Simulation summary

crystal & symmetry & case & theory & ionization potential (IP) [eV] \\
\hline
SrCaSi (010) & Pnma & 9.8 Å thick layer & HSE06@PBE & 3.03 \\
SnPtS₂Se₂ & C2/m & free-standing 2D crystal, number of layers: 1 & PBE+D3(BJ) & 5.95 \\